Relaxed structures from a DFT study of interstitial H at the (011) twin boundary in monoclinic HfO2

They can include metastable forms and reference structures, such as a clean host or a free molecule. Learned potentials proposed many of the starting structures, and made any amorphous part.

A periodic cell (HHf108O216, charge -1), relaxed in r2SCAN:
325
Lattice="9.3556 -7.3571 0 5.9847 7.3571 0 -0.0218 0.1695 32.8333" pbc="T T T"
O 6.651 -4.276 0.182
O 11.764 -4.276 0.182
O 7.522 3.082 0.182
O 4.463 -0.776 0.284
O 9.577 -0.776 0.284
O 14.69 -0.776 0.284
Hf 3.452 1.218 0.291
Hf 8.565 1.218 0.291
Hf 13.678 1.218 0.291
O 9.158 -4.498 0.354
Hf 8.371 -2.573 0.367
O 4.916 2.86 0.354
O 10.029 2.86 0.354
Hf 4.129 4.784 0.367
Hf 9.242 4.784 0.367
O 1.575 0.771 0.917
O 6.689 0.771 0.916
O 11.802 0.771 0.916
O 7.245 -1.792 1.812
O 12.359 -1.792 1.812
O 8.117 5.565 1.813
O 8.565 -6.234 2.12
Hf 10.321 -4.838 2.142
O 4.512 -2.731 2.145
O 9.626 -2.732 2.145
O 4.322 1.123 2.121
O 9.436 1.124 2.12
Hf 6.079 2.519 2.142
Hf 11.192 2.519 2.142
O 5.383 4.626 2.145
Hf 5.619 -0.699 2.338
Hf 10.733 -0.699 2.338
Hf 6.49 6.658 2.339
O 6.923 -4.251 3.024
O 2.681 3.107 3.025
O 7.794 3.107 3.025
O 1.494 0.797 3.378
O 6.608 0.797 3.378
O 11.721 0.798 3.377
Hf 8.076 -2.621 3.651
Hf 3.834 4.736 3.652
Hf 8.947 4.736 3.652
O 4.002 -0.69 3.895
O 9.116 -0.69 3.893
O 14.229 -0.69 3.894
Hf 3.358 1.344 4.04
Hf 8.471 1.344 4.04
Hf 13.585 1.344 4.039
O 9.211 -4.474 4.067
O 4.969 2.883 4.066
O 10.083 2.883 4.066
O 6.302 -1.727 4.169
O 11.416 -1.726 4.17
O 7.173 5.629 4.171
O 2.279 2.098 5.614
O 7.393 2.098 5.614
O 12.506 2.097 5.613
O 3.591 -2.555 5.694
O 8.707 -2.553 5.692
Hf 5.194 -1.068 5.745
Hf 10.307 -1.066 5.745
O 4.462 4.803 5.693
Hf 6.065 6.29 5.746
O 9.641 0.97 5.848
O 8.77 -6.387 5.851
O 4.528 0.97 5.85
Hf 9.847 -4.427 6.109
Hf 5.604 2.93 6.11
Hf 10.718 2.931 6.11
O 5.882 -2.832 6.724
O 10.993 -2.832 6.726
O 1.816 -0.475 6.673
O 6.934 -0.476 6.668
O 12.043 -0.476 6.676
O 6.749 4.525 6.729
Hf 2.957 1.094 7.356
Hf 8.071 1.093 7.355
Hf 13.182 1.095 7.354
O 8.282 -4.317 7.612
Hf 7.646 -2.272 7.618
Hf 12.755 -2.275 7.619
O 4.041 3.04 7.613
O 9.149 3.036 7.611
Hf 8.511 5.083 7.622
O 4.093 -0.79 7.738
O 9.212 -0.788 7.741
O 14.319 -0.791 7.743
O 10.557 -5.368 7.925
O 6.312 1.983 7.922
O 11.422 1.986 7.919
O 11.606 -1.654 9.209
O 6.494 -1.64 9.193
O 7.367 5.725 9.203
O 3.597 1.142 9.388
O 8.715 1.133 9.391
O 13.832 1.141 9.386
Hf 9.412 -4.734 9.488
O 3.653 -2.691 9.514
O 8.781 -2.685 9.517
Hf 5.169 2.618 9.49
Hf 10.271 2.619 9.487
O 4.529 4.669 9.52
Hf 4.734 -0.746 9.758
Hf 9.86 -0.741 9.766
Hf 5.612 6.609 9.765
O 6.057 -4.173 10.375
O 11.161 -4.172 10.411
O 5.878 0.824 10.446
O 11.008 0.829 10.442
O 6.93 3.181 10.398
O 0.762 0.824 10.458
Hf 7.186 -2.59 10.982
Hf 12.325 -2.608 10.994
Hf 8.08 4.774 11.009
O 3.167 -0.623 11.275
O 8.253 -0.64 11.265
O 13.371 -0.611 11.307
Hf 12.754 1.447 11.35
O 8.355 -4.447 11.428
Hf 2.505 1.407 11.377
Hf 7.609 1.422 11.37
O 4.106 2.9 11.432
O 9.22 2.896 11.431
O 5.415 -1.747 11.504
O 6.282 5.604 11.506
O 10.559 -1.684 11.557
H 11.701 -0.637 12.773
O 11.643 2.066 12.945
O 10.759 -5.281 12.956
O 7.815 -2.554 13.048
O 6.508 2.07 12.953
O 12.94 -2.532 13.061
Hf 4.341 -1.005 13.082
Hf 9.291 -1.046 13.073
O 8.715 4.816 13.053
Hf 5.241 6.358 13.092
O 3.7 1.034 13.234
O 8.806 1.01 13.224
O 13.933 1.041 13.245
Hf 8.993 -4.396 13.473
Hf 4.738 2.965 13.471
Hf 9.861 2.958 13.464
O 1.108 -0.452 13.741
O 11.351 -0.448 13.657
O 6.206 -0.462 13.76
O 5.019 -2.773 14.083
O 10.126 -2.746 14.085
O 5.894 4.597 14.095
Hf 2.093 1.039 14.794
Hf 7.191 1.048 14.797
Hf 12.383 1.117 14.839
O 7.425 -4.288 14.996
Hf 6.694 -2.167 15.036
Hf 11.859 -2.222 15.008
O 3.385 -0.787 15.006
O 8.469 -0.793 15.01
O 13.591 -0.784 15.001
O 3.18 3.071 14.991
O 8.304 3.065 14.972
Hf 7.621 5.174 14.983
O 9.815 -5.221 15.307
O 5.565 2.141 15.306
O 10.697 2.134 15.3
O 11.211 -0.421 16.062
O 1.018 -0.429 16.198
O 6.129 -0.397 16.223
Hf 8.719 -4.424 16.769
O 7.924 -2.51 16.78
O 13.019 -2.512 16.78
Hf 4.252 -0.863 16.842
Hf 9.387 -0.879 16.836
Hf 14.491 -0.882 16.832
O 3.245 1.114 16.835
O 8.37 1.114 16.828
O 13.465 1.123 16.821
Hf 4.458 2.919 16.769
Hf 9.56 2.908 16.752
O 8.785 4.837 16.773
O 5.333 -2.725 16.892
O 10.443 -2.742 16.91
O 6.173 4.613 16.931
O 9.822 -5.261 18.228
O 5.579 2.094 18.225
O 10.703 2.11 18.215
Hf 6.678 -2.37 18.521
Hf 11.803 -2.38 18.537
Hf 7.546 4.981 18.519
O 7.416 -4.359 18.621
O 3.091 -0.856 18.591
O 8.204 -0.853 18.585
O 13.319 -0.843 18.586
O 3.168 2.991 18.625
O 8.284 2.996 18.618
Hf 2.11 1.044 18.768
Hf 7.221 1.041 18.757
Hf 12.34 1.059 18.772
O 10.811 -0.54 18.887
O 5.713 -0.542 18.965
O 6.583 6.815 18.956
O 5.07 -2.918 19.688
O 10.185 -2.91 19.691
O 5.943 4.441 19.701
Hf 8.975 -4.488 20.09
Hf 4.735 2.863 20.087
Hf 9.841 2.867 20.082
O 3.652 0.968 20.319
O 8.767 0.971 20.307
O 13.88 0.976 20.32
Hf 4.26 -1.084 20.41
Hf 9.372 -1.078 20.398
Hf 5.135 6.278 20.408
O 7.809 -2.527 20.499
O 12.917 -2.525 20.496
O 8.678 4.822 20.5
O 10.633 -5.622 20.605
O 6.393 1.73 20.6
O 11.496 1.718 20.601
O 5.55 -1.455 21.932
O 10.668 -1.443 21.921
O 6.424 5.908 21.932
O 8.319 -4.481 22.109
O 4.078 2.877 22.106
O 9.192 2.871 22.105
Hf 2.507 1.409 22.202
Hf 7.619 1.409 22.198
Hf 12.733 1.409 22.203
O 3.167 -0.618 22.3
O 8.283 -0.615 22.293
O 13.396 -0.616 22.299
Hf 7.182 -2.566 22.522
Hf 12.294 -2.565 22.522
Hf 8.052 4.789 22.522
O 5.945 -4.118 22.936
O 11.059 -4.116 22.939
O 6.818 3.238 22.939
O 0.851 0.869 23.297
O 5.964 0.867 23.294
O 11.079 0.868 23.299
Hf 4.741 -0.682 23.756
Hf 9.854 -0.681 23.753
Hf 5.614 6.676 23.757
O 3.644 -2.638 23.982
O 8.759 -2.635 23.981
O 4.515 4.721 23.982
Hf 9.415 -4.666 24.063
Hf 5.172 2.69 24.062
Hf 10.285 2.689 24.061
O 3.607 1.229 24.168
O 8.72 1.228 24.166
O 13.834 1.229 24.167
O 6.396 -1.765 24.337
O 11.507 -1.765 24.334
O 7.265 5.591 24.338
O 10.653 -5.081 25.617
O 6.41 2.275 25.616
O 11.524 2.277 25.616
O 4.083 -0.717 25.785
O 9.197 -0.717 25.784
O 14.309 -0.717 25.786
Hf 7.633 -2.178 25.896
Hf 12.745 -2.178 25.895
Hf 8.503 5.179 25.896
O 8.29 -4.207 25.973
O 4.048 3.149 25.974
O 9.161 3.148 25.974
Hf 2.95 1.192 26.202
Hf 8.063 1.192 26.201
Hf 13.176 1.193 26.202
O 1.724 -0.357 26.655
O 6.838 -0.357 26.655
O 11.95 -0.356 26.654
O 5.989 -2.728 27.019
O 11.101 -2.727 27.017
O 6.859 4.629 27.019
Hf 9.867 -4.28 27.435
Hf 5.624 3.077 27.435
Hf 10.738 3.077 27.435
O 8.768 -6.229 27.658
O 4.526 1.128 27.658
O 9.64 1.128 27.658
O 3.613 -2.358 27.847
O 8.727 -2.357 27.847
Hf 5.186 -0.896 27.758
Hf 10.3 -0.896 27.757
O 4.484 5 27.847
Hf 6.057 6.461 27.758
O 2.141 1.961 28.021
O 7.255 1.961 28.021
O 12.368 1.961 28.021
O 6.416 -1.209 29.353
O 11.53 -1.209 29.353
O 7.287 6.148 29.353
Hf 7.673 -5.763 29.549
O 9.235 -4.314 29.451
Hf 3.431 1.593 29.549
Hf 8.544 1.594 29.549
O 4.993 3.043 29.451
O 10.106 3.043 29.451
O 4.044 -0.461 29.648
O 9.157 -0.461 29.648
O 14.271 -0.461 29.647
Hf 8.066 -2.353 29.866
Hf 13.179 -2.353 29.865
Hf 8.937 5.004 29.866
O 6.855 -3.926 30.247
O 11.968 -3.926 30.248
O 7.726 3.431 30.247
O 1.977 1.054 30.997
O 7.091 1.055 30.997
O 12.204 1.055 30.997
Hf 5.581 -0.531 31.202
Hf 10.694 -0.531 31.202
Hf 6.452 6.826 31.202
O 4.505 -2.496 31.327
O 9.619 -2.496 31.327
O 5.377 4.861 31.327
O 8.84 -5.987 31.369
Hf 10.374 -4.473 31.445
O 4.598 1.37 31.369
O 9.711 1.37 31.369
Hf 6.132 2.885 31.445
Hf 11.245 2.885 31.445
O 7.217 -1.591 31.731
O 12.33 -1.591 31.731
O 8.088 5.766 31.731

A periodic cell (HHf108O216, charge -1), relaxed in r2SCAN:
325
Lattice="9.3556 -7.3571 0 5.9847 7.3571 0 -0.0218 0.1695 32.8333" pbc="T T T"
Hf 5.138 -2.51 0.143
Hf 10.252 -2.509 0.144
Hf 6.009 4.847 0.143
O 2.201 1.296 0.823
O 7.314 1.295 0.823
O 12.429 1.296 0.821
O 6.126 -1.013 1.18
O 11.24 -1.013 1.18
O 6.997 6.344 1.179
Hf 7.595 -4.43 1.455
Hf 3.352 2.927 1.456
Hf 8.466 2.927 1.455
O 3.521 -2.501 1.695
O 8.634 -2.5 1.695
O 4.392 4.857 1.695
Hf 2.877 -0.467 1.843
Hf 7.991 -0.466 1.843
Hf 13.106 -0.466 1.841
O 8.731 -6.284 1.865
O 4.488 1.072 1.865
O 9.602 1.073 1.863
O 5.82 -3.54 1.969
O 10.934 -3.537 1.971
O 6.692 3.819 1.97
O 1.799 0.29 3.412
O 6.913 0.29 3.412
O 12.029 0.292 3.409
O 8.226 -4.364 3.491
Hf 4.714 -2.875 3.548
Hf 9.826 -2.875 3.549
O 3.983 2.992 3.492
O 9.097 2.992 3.491
Hf 5.584 4.481 3.549
O 4.048 -0.839 3.648
O 9.162 -0.838 3.647
O 14.275 -0.838 3.649
Hf 9.367 -6.234 3.911
Hf 5.124 1.121 3.911
Hf 10.239 1.124 3.909
O 10.513 -4.641 4.525
O 6.454 -2.284 4.465
O 11.564 -2.284 4.471
O 6.27 2.715 4.526
O 11.385 2.717 4.526
O 7.322 5.073 4.47
Hf 2.477 -0.714 5.155
Hf 7.59 -0.714 5.155
Hf 12.703 -0.713 5.151
Hf 7.164 -4.081 5.423
O 3.558 1.228 5.408
O 8.671 1.228 5.406
O 13.788 1.233 5.411
Hf 2.919 3.273 5.422
Hf 8.034 3.273 5.42
O 3.615 -2.6 5.535
O 8.731 -2.597 5.537
O 4.486 4.757 5.535
O 0.721 0.18 5.72
O 5.83 0.175 5.719
O 10.946 0.181 5.713
O 11.126 -3.459 7.001
O 6.022 -3.442 6.995
O 6.89 3.905 6.997
O 3.119 -0.668 7.185
O 8.234 -0.67 7.184
O 13.35 -0.668 7.178
Hf 8.935 -6.539 7.289
O 8.303 -4.492 7.318
Hf 4.688 0.812 7.29
Hf 9.801 0.816 7.284
O 4.052 2.857 7.309
O 9.164 2.857 7.308
Hf 4.259 -2.558 7.557
Hf 9.375 -2.552 7.564
Hf 5.137 4.796 7.554
O 5.397 -0.986 8.244
O 10.525 -0.979 8.221
O 1.327 1.381 8.207
O 6.452 1.368 8.189
O 11.566 1.377 8.18
O 6.27 6.371 8.242
Hf 6.724 -4.389 8.802
Hf 2.488 2.965 8.802
Hf 7.599 2.957 8.803
O 7.803 -2.436 9.067
O 12.917 -2.436 9.064
Hf 12.267 -0.393 9.122
O 8.663 4.915 9.062
Hf 2.026 -0.401 9.161
Hf 7.137 -0.399 9.154
O 3.623 1.094 9.229
O 8.743 1.086 9.226
O 13.854 1.095 9.218
O 4.937 -3.555 9.305
O 10.096 -3.494 9.348
O 5.808 3.789 9.306
O 0.913 0.248 10.745
O 11.137 0.224 10.726
O 6.017 0.255 10.742
O 7.353 -4.346 10.84
O 8.225 2.994 10.849
Hf 3.834 -2.832 10.87
Hf 8.943 -2.83 10.892
O 3.102 3.018 10.858
Hf 4.731 4.524 10.872
O 3.205 -0.792 11.011
O 8.314 -0.781 11.015
O 13.442 -0.78 10.988
Hf 8.508 -6.204 11.251
Hf 4.237 1.147 11.264
Hf 9.357 1.135 11.261
O 5.669 -2.276 11.58
O 6.581 5.065 11.564
O 10.713 -2.258 11.821
O 9.631 -4.601 11.89
O 10.519 2.748 11.881
O 5.388 2.778 11.912
Hf 6.688 -0.755 12.545
Hf 11.9 -0.706 12.503
Hf 1.592 -0.793 12.572
Hf 6.216 -3.988 12.809
Hf 11.356 -4.044 12.798
O 7.932 -2.587 12.761
O 13.064 -2.559 12.785
O 2.689 1.228 12.762
O 7.839 1.271 12.781
O 12.912 1.283 12.764
Hf 7.119 3.351 12.809
O 8.877 4.757 12.799
O 9.248 -7.144 13.076
O 10.206 0.237 13.126
O 5.075 0.311 13.099
O 6.536 5.1 14.043
O 5.683 -2.25 14.062
O 10.649 -2.715 14.474
H 1.219 1.362 14.533
O 3.246 3.02 14.525
O 10.144 -5.133 14.568
O 7.561 -4.322 14.599
Hf 3.767 -2.664 14.626
Hf 8.693 -2.531 14.605
O 2.748 -0.685 14.624
O 12.869 -0.709 14.58
O 7.843 -0.646 14.61
Hf 14.11 1.027 14.551
Hf 3.993 1.108 14.569
Hf 9.126 1.121 14.561
O 8.341 3.038 14.581
Hf 4.632 4.662 14.582
O 5.732 2.803 14.716
O 10.874 2.795 14.676
O 9.259 -7.172 16.023
O 10.181 0.238 16.039
O 5.081 0.305 16.045
Hf 11.28 -4.056 16.234
Hf 6.211 -4.148 16.326
Hf 7.071 3.2 16.321
O 7.734 -2.591 16.412
O 12.935 -2.625 16.352
O 2.659 1.23 16.39
O 7.813 1.213 16.425
O 12.888 1.204 16.396
O 8.633 4.716 16.38
Hf 1.623 -0.751 16.589
Hf 6.715 -0.71 16.633
Hf 11.868 -0.749 16.619
O 5.265 -2.318 16.819
O 6.199 5.015 16.904
O 10.549 -2.283 17.136
O 9.617 -4.664 17.311
O 10.549 2.667 17.427
O 5.454 2.647 17.481
Hf 8.483 -6.262 17.867
Hf 4.196 1.115 17.874
Hf 9.368 1.09 17.9
O 3.169 -0.816 18.129
Hf 3.776 -2.868 18.212
Hf 8.911 -2.871 18.227
O 8.285 -0.808 18.152
O 13.414 -0.82 18.152
Hf 4.648 4.475 18.215
O 7.295 -4.337 18.295
O 3.066 3.034 18.294
O 8.202 3.028 18.311
O 5.901 -0.016 18.427
O 0.831 0.054 18.402
O 11.077 0.08 18.43
O 5.051 -3.286 19.741
O 10.124 -3.362 19.774
O 5.92 4.073 19.756
O 3.599 1.092 19.915
O 8.716 1.09 19.924
O 13.835 1.096 19.914
Hf 2.022 -0.379 20.006
Hf 7.139 -0.381 20.015
Hf 12.264 -0.378 20.012
O 7.794 -2.414 20.108
O 12.903 -2.419 20.112
O 8.667 4.947 20.106
Hf 6.708 -4.365 20.327
Hf 2.465 2.99 20.326
Hf 7.571 2.997 20.331
O 1.253 1.431 20.809
O 6.353 1.44 20.785
O 11.479 1.439 20.811
O 5.47 -0.933 21.085
O 10.571 -0.938 21.051
O 6.332 6.426 21.065
Hf 4.259 -2.486 21.56
Hf 9.372 -2.493 21.569
Hf 5.128 4.871 21.563
O 8.276 -4.439 21.81
O 4.04 2.917 21.805
O 9.148 2.917 21.801
Hf 8.932 -6.468 21.865
Hf 4.686 0.888 21.867
Hf 9.804 0.886 21.865
O 3.122 -0.578 21.976
O 8.236 -0.578 21.98
O 13.349 -0.578 21.978
O 5.923 -3.543 22.146
O 11.045 -3.537 22.15
O 6.795 3.813 22.151
O 0.8 0.445 23.431
O 11.026 0.439 23.43
O 5.918 0.456 23.428
O 3.603 -2.52 23.596
O 8.717 -2.521 23.6
O 4.475 4.838 23.6
Hf 7.15 -3.984 23.7
Hf 2.911 3.374 23.702
Hf 8.024 3.374 23.702
O 7.802 -6.017 23.787
O 3.561 1.34 23.785
O 8.676 1.342 23.784
Hf 2.467 -0.614 24.006
Hf 7.58 -0.614 24.007
Hf 12.696 -0.616 24.009
O 6.362 -2.166 24.475
O 11.479 -2.167 24.483
O 7.235 5.191 24.479
O 10.614 -4.538 24.816
O 6.374 2.819 24.82
O 11.483 2.818 24.814
Hf 9.383 -6.091 25.241
Hf 5.141 1.268 25.242
Hf 10.255 1.265 25.241
O 4.04 -0.684 25.47
O 9.152 -0.685 25.471
O 14.267 -0.684 25.473
Hf 4.704 -2.705 25.563
Hf 9.818 -2.706 25.564
Hf 5.576 4.652 25.565
O 8.243 -4.168 25.657
O 4.003 3.189 25.658
O 9.116 3.19 25.657
O 1.659 0.155 25.831
O 6.771 0.154 25.831
O 11.886 0.155 25.832
O 5.933 -3.02 27.16
O 11.046 -3.021 27.162
O 6.805 4.338 27.162
O 8.753 -6.124 27.259
O 4.511 1.232 27.259
O 9.624 1.232 27.258
Hf 2.949 -0.215 27.354
Hf 8.062 -0.216 27.355
Hf 13.176 -0.215 27.355
O 3.564 -2.27 27.456
O 8.677 -2.27 27.457
O 4.435 5.087 27.458
Hf 7.582 -4.163 27.67
Hf 3.34 3.195 27.671
Hf 8.454 3.195 27.67
O 2.131 1.623 28.055
O 7.244 1.623 28.054
O 12.358 1.623 28.054
O 1.495 -0.756 28.802
O 6.608 -0.756 28.801
O 11.722 -0.756 28.801
Hf 5.098 -2.341 29.01
Hf 10.212 -2.341 29.011
Hf 5.97 5.016 29.012
O 9.134 -4.308 29.131
O 4.892 3.049 29.131
O 10.005 3.049 29.13
O 4.117 -0.441 29.175
O 9.23 -0.441 29.175
O 14.344 -0.441 29.175
Hf 9.892 -6.283 29.251
Hf 5.65 1.074 29.251
Hf 10.763 1.074 29.25
O 6.733 -3.401 29.537
O 11.846 -3.401 29.538
O 7.604 3.956 29.538
O 1.905 1.44 30.817
O 7.02 1.44 30.815
O 12.133 1.44 30.815
O 3.96 -2.418 30.919
O 9.073 -2.417 30.92
Hf 2.948 -0.423 30.929
Hf 8.062 -0.423 30.93
Hf 13.175 -0.423 30.929
O 4.831 4.939 30.92
O 8.654 -6.138 30.991
Hf 7.868 -4.213 31.005
O 4.412 1.219 30.992
O 9.526 1.219 30.991
Hf 3.626 3.144 31.006
Hf 8.739 3.143 31.005
O 6.185 -0.868 31.552
O 11.298 -0.869 31.551
O 7.056 6.488 31.551
O 6.742 -3.432 32.447
O 11.855 -3.432 32.448
O 7.613 3.925 32.447
Hf 9.817 -6.478 32.78
O 9.122 -4.372 32.78
O 3.819 -0.52 32.756
O 8.933 -0.52 32.756
O 14.047 -0.52 32.755
Hf 5.574 0.878 32.781
Hf 10.688 0.879 32.781
O 4.88 2.985 32.781
O 9.994 2.985 32.78
